| compound | system | method | remark | mixing energy relative to isostructural Sn3GeS4Se4 and Sn3GeTe4Se4 sheets [meV atom⁻¹] |
|---|---|---|---|---|
| ordered Sn0.75Ge0.25Te0.75S0.25Se | two-dimensional structure | r²SCAN | doubtful: it includes the strain energy of another functional's geometry | 8.616 |
| Sn3GeTe2S2Se4 | sheet | GGA-PBE | doubtful: it includes the strain energy of another functional's geometry | 2.744 |
| ordered Sn0.75Ge0.25Te0.25S0.75Se | two-dimensional structure | PET-OMat-S (machine-learned potential) | doubtful: the cell and its end members may not have kept one structure | -4.509 |